DFT results

According to DFT (r2SCAN), Hf_Al–O_N in 2H-aluminium nitride (q = 0) has an average net Bader charge of 2 aluminum atoms at a distance of 2.2 Å from the defect centre of 2.40 e, a Bader effective charge of an individual Al atom at a distance of 2.4 Å from the defect center of 1.64 e, a Bader effective charge of an individual N atom at a distance of 2.5 Å from the defect center of -2.24 e, a Bader effective charge of an individual Al atom at a distance of 2.6 Å from the defect center of 2.42 e, an average net Bader charge of 2 nitrogen atoms at a distance of 2.9 Å from the defect centre of -2.20 e and an average net Bader charge of 4 nitrogen atoms at a distance of 3.1 Å from the defect centre of -2.40 e. At the HSE06 on r2SCAN+rVV10 geometries level, a slab model of the orthorhombic Pca21 Hf0.5Zr0.5O2 (010) surface (free-standing, 6 cation layers) (polar axis c, Hf and Zr in alternate planes, 1 × (3 O replaced by 2 N) on each face per 27 Å² cell) (remark: not checked against measurements; the bare film is only metastable) shows an energy of the substituted film plus released H2O minus that of the bare film plus consumed NH3, per 3 O replaced by 2 N of 4.537 eV and a change in ionization potential relative to the bare film (from the bulk VBM, averaged over both surfaces) of -1.08 eV.